FePt$_2$Au (No. 123) / MACE-MPA-0 (machine-learned potential) (remark: not the ground state) / elastic constant C$_{44}$: 79.83 GPa / ν$_{VRH}$: 0.346 / longitudinal sound velocity v$_l$ (polycrystalline): 4.135 km s⁻¹ / polycrystalline shear wave velocity: 2.008 km s⁻¹ / Debye characteristic temperature from elastic data: 269.6 K
TiTaC$_2$ (No. 123) / PET-OMat-S (machine-learned potential) / elastic constant C$_{44}$: 158.4 GPa
cadmium hafnate (No. 161) / SevenNet-0+D3(BJ) (machine-learned potential) / elastic constant C$_{44}$: 73.60 GPa / ν$_{VRH}$: 0.320 / longitudinal sound velocity v$_l$ (polycrystalline): 5.491 km s⁻¹ / polycrystalline shear wave velocity: 2.827 km s⁻¹ / Debye characteristic temperature from elastic data: 402.1 K
VFe$_2$Al (No. 139), in the MnFe$_2$Al lattice / GGA-PBEsol / elastic constant C$_{44}$: 155.0 GPa / ν$_{VRH}$: 0.250 / longitudinal sound velocity v$_l$ (polycrystalline): 8.118 km s⁻¹ / polycrystalline shear wave velocity: 4.685 km s⁻¹ / Debye characteristic temperature from elastic data: 697.3 K
Hg$_2$SeS (No. 115) / Stillinger-Weber (force field) / elastic constant C$_{44}$: 25.78 GPa / ν$_{VRH}$: 0.340 / longitudinal sound velocity v$_l$ (polycrystalline): 3.311 km s⁻¹ / polycrystalline shear wave velocity: 1.631 km s⁻¹ / Debye characteristic temperature from elastic data: 182.6 K
InGaSb$_2$ (No. 156) / GGA-PBE (remark: doubtful) / elastic constant C$_{44}$: 17.99 GPa / ν$_{VRH}$: 0.288 / Vickers hardness (empirical model): 2.959 GPa / longitudinal sound velocity v$_l$ (polycrystalline): 3.511 km s⁻¹ / polycrystalline shear wave velocity: 1.916 km s⁻¹ / Debye characteristic temperature from elastic data: 197.8 K
Cd2Zn2SeSTe2 (P3m1) / PET-OMat-S (machine-learned potential) / elastic constant C$_{44}$: 14.75 GPa
Zn3PAs (P-6m2) / SevenNet-l3i5 (machine-learned potential) / elastic constant C$_{44}$: 12.99 GPa
MgZnSe2 (R-3m) / GGA-PBEsol (remark: doubtful: the cell is unstable against strain in DFT) / elastic constant C$_{44}$: 38.93 GPa / ν$_{VRH}$: 0.257 / longitudinal sound velocity v$_l$ (polycrystalline): 4.814 km s⁻¹ / polycrystalline shear wave velocity: 2.755 km s⁻¹ / Debye characteristic temperature from elastic data: 337.5 K
Ca$_3$Ce$_3$CdPb (No. 166) / MACE-MPA-0 (machine-learned potential) / elastic constant C$_{44}$: 16.15 GPa / ν$_{VRH}$: 0.243 / longitudinal sound velocity v$_l$ (polycrystalline): 3.074 km s⁻¹ / polycrystalline shear wave velocity: 1.791 km s⁻¹ / Debye characteristic temperature from elastic data: 188.9 K
RuCuAl$_4$ (No. 123) / PET-OMAD-S (machine-learned potential) / elastic constant C$_{44}$: 51.41 GPa
InGaNAs (No. 160) / GGA-PBE / elastic constant C$_{44}$: 29.14 GPa
Ag6ScAl5O12 (P-31m) / MACE-MPA-0 (machine-learned potential) / elastic constant C$_{44}$: 30.11 GPa
zinc-blende iron mononitride / GGA-PBEsol / elastic constant C$_{44}$: 109.1 GPa / orientationally averaged unscreened plasma frequency: 5.508 eV / orientation-averaged ρλ product: 7.033 10⁻¹⁶ Ω m² / ν$_{VRH}$: 0.382 / longitudinal sound velocity v$_l$ (polycrystalline): 8.005 km s⁻¹ / polycrystalline shear wave velocity: 3.500 km s⁻¹
Fe$_2$Pt$_3$Pd$_3$ (No. 99) / PET-OMat-S (machine-learned potential) / elastic constant C$_{44}$: 101.1 GPa / ν$_{VRH}$: 0.312 / longitudinal sound velocity v$_l$ (polycrystalline): 4.351 km s⁻¹ / polycrystalline shear wave velocity: 2.272 km s⁻¹ / Debye characteristic temperature from elastic data: 308.3 K
Ti$_2$ZrS$_6$ (No. 164) / MACE-MPA-0+D3(BJ) (machine-learned potential) / elastic constant C$_{44}$: 8.58 GPa / ν$_{VRH}$: 0.255
Hg3S2Te (I-4m2), on the lattice of Cd3S2Te / Stillinger-Weber (force field) / elastic constant C$_{44}$: 24.01 GPa / ν$_{VRH}$: 0.357 / longitudinal sound velocity v$_l$ (polycrystalline): 3.175 km s⁻¹ / polycrystalline shear wave velocity: 1.498 km s⁻¹ / Debye characteristic temperature from elastic data: 166.0 K
GeSi$_7$C$_8$ (No. 156) / MACE-MPA-0 (machine-learned potential) / elastic constant C$_{44}$: 125.9 GPa
Sc$_2$BiAlO$_6$ (No. 146) / MACE-MPA-0 (machine-learned potential) / elastic constant C$_{44}$: 60.15 GPa / ν$_{VRH}$: 0.326 / longitudinal sound velocity v$_l$ (polycrystalline): 6.430 km s⁻¹ / polycrystalline shear wave velocity: 3.266 km s⁻¹ / Debye characteristic temperature from elastic data: 472.5 K
Ga6InAs3Sb4 (R3m) / PET-OMat-S (machine-learned potential) / elastic constant C$_{44}$: 24.96 GPa / ν$_{VRH}$: 0.258 / Vickers hardness (empirical model): 4.046 GPa / longitudinal sound velocity v$_l$ (polycrystalline): 3.966 km s⁻¹ / polycrystalline shear wave velocity: 2.264 km s⁻¹ / Debye characteristic temperature from elastic data: 246.0 K
MnCo$_4$Ni$_3$ (No. 115) / PET-OMat-S (machine-learned potential) / elastic constant C$_{44}$: 127.3 GPa
Ti$_3$Mo$_3$Cu$_7$ (No. 160) / EAM (force field) / elastic constant C$_{44}$: 42.17 GPa / ν$_{VRH}$: 0.323 / longitudinal sound velocity v$_l$ (polycrystalline): 5.229 km s⁻¹ / polycrystalline shear wave velocity: 2.675 km s⁻¹ / Debye characteristic temperature from elastic data: 369.4 K
wurtzite indium arsenide (No. 186) / GFN1-xTB (tight binding) / elastic constant C$_{44}$: 11.36 GPa
CoPtCu (No. 107) / MACE-MPA-0 (machine-learned potential) / elastic constant C$_{44}$: 104.0 GPa / ν$_{VRH}$: 0.306 / longitudinal sound velocity v$_l$ (polycrystalline): 4.563 km s⁻¹ / polycrystalline shear wave velocity: 2.414 km s⁻¹ / Debye characteristic temperature from elastic data: 340.7 K